Crystal & Symmetry & Functional & Energy above the convex hull [meV atom⁻¹] & Cohesive energy [eV atom⁻¹] & Calculated density [g cm⁻³] & Formation energy E_f calculated with spin–orbit coupling (SOC) [eV atom⁻¹] \\
\hline
monoclinic C₈H₁₂Cl₃N₅Os & C2/c, no. 15 & r2SCAN+rVV10 & 285 & 4.51 & 2.47 & -0.156 \\